Simulation summary

- monoclinic InGa$_{2}$AlO$_{6}$ (indium gallium aluminum oxide) (space group Cm): HSE06@PBE computed bandgap energy 3.99 eV
- hexagonal Mg$_{2}$Ni, biaxial ε$_{∥}$ = +1.5%, (10-10) plane: LDA computed bandgap energy 0.00 eV
- orthorhombic MoReS$_{4}$ (molybdenum rhenium sulfide) (space group Pmma), -1.5% [010] uniaxial strain: GGA-PBE computed bandgap energy 0.00 eV
- Bi1 Sb1 Se1 Te2, ultrathin sheet, uniaxial ΔL/L$_{0}$ = +1.6% along the in-plane direction orthogonal to a shortest lattice vector: HSE06@PBE computed bandgap energy 1.05 eV
- hexagonal ZrMoN$_{2}$ (zirconium molybdenum nitride) (space group P-6m2), (0001) in-plane biaxial strain of +1.5%, no out-of-plane cell relaxation: GGA-PBEsol computed bandgap energy 0.00 eV
- hexagonal indium(III) nitride, biaxial ε$_{∥}$ = +1%, (0001) plane: PBE0 computed bandgap energy 1.37 eV [measured: unstrained InN (wurtzite, P63mc): band gap 0.7 eV (298 K, approximate)]
- hexagonal In$_{2}$GaAlO$_{6}$ (indium gallium aluminum oxide) (space group P-6m2), (11-20) in-plane biaxial strain of +2%, no out-of-plane cell relaxation: GGA-PBEsol computed bandgap energy 1.48 eV
- tetragonal Br3 Mg2 Pb1 Sb1 (space group P4/mmm), at p = 2 GPa: LDA computed bandgap energy 0.00 eV